First-principles data

* a shorted capacitor of tetragonal (P4mm) BaTiO3 (001) between Pt(001) electrodes, 25 cation planes thick, ending in BaO, fcc Pt strained to fit the film, abrupt single-domain model, planes counted from the interface that the polarization points away from: r2SCAN+rVV10 (remark: not checked against measurements) density of states at the Fermi level in cation plane 19 4.1e-08 per eV per cation, density of states at the Fermi level in cation plane 20 2.6e-05 per eV per cation, density of states at the Fermi level in cation plane 21 1.5e-06 per eV per cation, density of states at the Fermi level in cation plane 22 0.00041 per eV per cation, density of states at the Fermi level in cation plane 23 0.00013 per eV per cation, density of states at the Fermi level in cation plane 24 0.0067 per eV per cation